First-principles data

[PET-MAD, in a cluster expansion on structures that the potential relaxed and DFT didn't] Nb5C4N (C2/m, no. 12), pair: C N (remark: not scaled to DFT): antisite concentration at 1000 K from a DFT-scaled cluster expansion of a machine-learned potential = 80 %, ordering energy from an MLIP-based cluster expansion, scaled to DFT = 4 meV/atom